Computed values

Calculations on YRh5Si2 [Immm, No. 71] with r2SCAN yield a DOS at E_F of 0.56 per eV per atom.
Calculations on Sc6NiSi2 [P-62m] with r2SCAN yield a DOS at E_F of 0.66 per eV per atom.
Calculations on IrAuZn [P4/nmm, No. 129] with r2SCAN yield a DOS at E_F of 0.61 per eV per atom.
Calculations on Ca3Ag2Ga4 [C2/m, No. 12] with r2SCAN yield a DOS at E_F of 0.38 per eV per atom.
With r2SCAN+rVV10, we obtain for Rb2CeCu3Te5 [C2/m] a DOS at E_F of 0.33 per eV per atom.
With r2SCAN+U, we obtain for NiRuTeO6 [P-31c] a DOS at E_F of 0.11 per eV per atom.
With r2SCAN, we obtain for LaCo2Ga5 [Immm, No. 71] a DOS at E_F of 0.49 per eV per atom.
Calculations on RbTcCl6 [R-3m, No. 166] with r2SCAN+rVV10 yield a DOS at E_F of 0.32 per eV per atom.
With r2SCAN, we obtain for Mg2ZrPt9 [P4/mmm] a DOS at E_F of 0.73 per eV per atom.
Calculations on CaNi4Sb12 [Im-3, No. 204] with r2SCAN yield a DOS at E_F of 0.65 per eV per atom.
Calculations on Ti4CuGa [Cmmm, No. 65] with r2SCAN yield a DOS at E_F of 0.83 per eV per atom.
With r2SCAN, we obtain for La2Ag2Ga3 [C2/m] a DOS at E_F of 0.57 per eV per atom.
Calculations on LiNbOsAl [F-43m, No. 216] with r2SCAN yield a DOS at E_F of 0.68 per eV per atom.
Calculations on CaLaAgAl [F-43m, No. 216] with r2SCAN yield a DOS at E_F of 0.71 per eV per atom.
With r2SCAN, we obtain for Ce2TiReN6 [P21/c, No. 14] a DOS at E_F of 0.36 per eV per atom.
Calculations on MnPdSb6 [C2/m, No. 12] with r2SCAN+rVV10 yield a DOS at E_F of 0.43 per eV per atom.
Calculations on TiIrP [P21/m] with r2SCAN yield a DOS at E_F of 0.35 per eV per atom.
With r2SCAN, we obtain for CaY3Co8P8 [P4/mmm] a DOS at E_F of 0.37 per eV per atom.
Calculations on La4AuTeSe2 [P2/m, No. 10] with r2SCAN+rVV10 yield a DOS at E_F of 0.76 per eV per atom.
With r2SCAN, we obtain for Ba2Pt6GaSb [C2/m] a DOS at E_F of 0.31 per eV per atom.
With r2SCAN, we obtain for Sc4TiCo5 [P4/mmm] a DOS at E_F of 0.35 per eV per atom.
With r2SCAN, we obtain for La3NiRh2In2Sn [Amm2, No. 38] a DOS at E_F of 0.61 per eV per atom.
Calculations on Al7C3N3 [P63mc, No. 186] with r2SCAN yield a DOS at E_F of 0.097 per eV per atom.
With r2SCAN+rVV10, we obtain for NpAsTe [P21/m, No. 11] a DOS at E_F of 0.26 per eV per atom.
With r2SCAN, we obtain for Y3IrIn5 [P-62m] a DOS at E_F of 0.33 per eV per atom.
Calculations on TaV2Pd8 [C2/m, No. 12] with r2SCAN yield a DOS at E_F of 0.74 per eV per atom.
With r2SCAN, we obtain for La5RhSi2 [Pnma, No. 62] a DOS at E_F of 0.63 per eV per atom.
Calculations on Zr2Fe3Si4 [Cmce] with r2SCAN yield a DOS at E_F of 0.42 per eV per atom.
With r2SCAN+rVV10, we obtain for ScNbS4 [C2/m] a DOS at E_F of 0.041 per eV per atom.
With r2SCAN, we obtain for Ba4Ir3O10 [Cmce, No. 64] a DOS at E_F of 0.069 per eV per atom.
Calculations on Ni5Ge3 [C2/c] with r2SCAN yield a DOS at E_F of 0.56 per eV per atom.
Calculations on V3Ru5 [Cmmm, No. 65] with r2SCAN yield a DOS at E_F of 0.64 per eV per atom.